With r2SCAN+rVV10, we obtain for Rh on In's site in zinc-blende InSb (F-43m) a Bader charge of the Rh atom in charge state 0 of -0.46 e.